{"compound": "AuAgHg₂", "space_group": "Pmm2", "system": "-1.5% biaxial strain in the (001) plane, indexed on the ordered cell", "method": "revTPSS", "DOS within ~0.4 eV of EF [states/eV per atom]": 0.297}
{"compound": "CoNi₃Si₈", "space_group": "Pmmm", "method": "GGA-PBE", "remark": "doubtful", "DOS within ~0.4 eV of EF [states/eV per atom]": 0.190}
{"compound": "LaB₆", "space_group": "Pm3̄m", "system": "aluminum incorporated on the boron sublattice, x_Al = 8.33%", "method": "GGA-PBE", "DOS within ~0.4 eV of EF [states/eV per atom]": 0.134}
{"compound": "TiP-type ZrAs", "method": "r²SCAN+D3(BJ)+SOC", "DOS within ~0.4 eV of EF [states/eV per atom]": 0.343}